{"compound": "intermetallic Pt2CuZn3", "space_group": "P-3m1, No. 164", "method": "r²SCAN", "PDOS(E_F) of platinum 5d orbitals per eV per atom of Pt": 0.27, "PDOS(E_F) of copper 3d orbitals per eV per atom of Cu": 0.093, "PDOS(E_F) of zinc 3d orbitals per eV per atom of Zn": 0.009}
{"compound": "PdPt4", "space_group": "Immm", "method": "r²SCAN", "PDOS(E_F) of palladium 4d orbitals per eV per atom of Pd": 1.34, "PDOS(E_F) of platinum 5d orbitals per eV per atom of Pt": 1.58}